Computed values

- tetragonal actinium platinum boride (AcPt$_3$B) in No. 99: PBE magnetic moment 0.00 μ_B/atom
- monoclinic mercury cadmium oxide (HgCdO$_2$) in No. 12: r2SCAN+rVV10 magnetic moment 0.00 μ_B/atom